Hf3TiIr2Al16 (space group I4mm) by r²SCAN+D3(BJ)-ATM => formation enthalpy -0.54 eV/atom
Cr3Ir (space group Pm-3n), Mo substituting for Ir, 1 in 8 by r²SCAN => energy of substitution 0.92 eV
tetragonal Sc$_2$Pd$_2$Sn (space group P4/mbm, no. 127), lead replacing tin, sublattice concentration 1/6 by r²SCAN => energy of substitution 0.45 eV
tetragonal Sc$_3$Rh$_2$Pt (space group P4/mmm, no. 123) by r²SCAN => D(E) averaged from about 0.4 eV below to about 0.4 eV above E$_F$ 0.462 states/eV per atom
orthorhombic In$_3$B$_2$PAs$_4$ (space group Imm2, no. 44) by GGA-PBEsol => volume per atom 21.0 Å^3/atom
rhombohedral BeCd$_3$Te$_3$Se (space group R3m, no. 160) by HSE => calculated energy gap 1.88 eV
La$_3$GeN, (100) slab, roughly 10 angstroms thick, using the ordered phase's crystallographic axes, outermost lanthanum atoms replaced by gadolinium by GGA-PBEsol => E$_{vac}$ − E$_F$ 2.33 eV
hexagonal ScCuIn (space group P$\bar{6}$2m, no. 189) by r²SCAN+SOC => D(E) averaged from about 0.2 eV below to about 0.2 eV above E$_F$ 0.358 states/eV per atom
monoclinic SrSbO$_2$Cl (space group P2$_1$/m, no. 11) by GGA-PBEsol => bulk elastic modulus 39 GPa
orthorhombic Ti$_2$NbRuAl$_4$ (space group Pmmm, no. 47), tantalum replacing niobium, sublattice concentration 1/4 by r²SCAN => D(E) averaged from about 0.4 eV below to about 0.4 eV above E$_F$ 0.605 states/eV per atom
Ni4Au3 (space group I4/mmm), (100) surface, 5.5 Å film by BEEF-vdW => D(E) averaged from about 0.2 eV below to about 0.2 eV above E$_F$ 1.554 states/eV per atom, DOS spin polarization near E$_F$ -75.47 %, largest atomic spin magnetic moment 0.679 Bohr magnetons
monoclinic RuBiO$_4$ (space group P2$_1$/c, no. 14), (001) surface, t$_{film}$ = 7.3 Å by r²SCAN => D(E) averaged from about 0.2 eV below to about 0.2 eV above E$_F$ 0.519 states/eV per atom
AlB2-type MgB$_2$ by SCAN+rVV10 => D(E) averaged from about 0.4 eV below to about 0.4 eV above E$_F$ 0.201 states/eV per atom
PbHf2ZrO7 (space group P21/m) by r²SCAN => formation enthalpy -3.37 eV/atom
SrLaPt2P2 (space group P63/mmc), neutral P-on-Pt antisite, 36-atom cell by MS0 => D(E) averaged from about 0.4 eV below to about 0.4 eV above E$_F$ 0.319 states/eV per atom
tetragonal MnCo$_2$Al$_3$ (space group P4/mmm, no. 123), neutral aluminum on the manganese site, 24 atoms per supercell by PBEsol+DMFT => maximum long-time d-shell magnetic moment in the paramagnetic phase 1.767 Bohr magnetons, largest instantaneous d-shell moment m$_{inst}$ 2.445 Bohr magnetons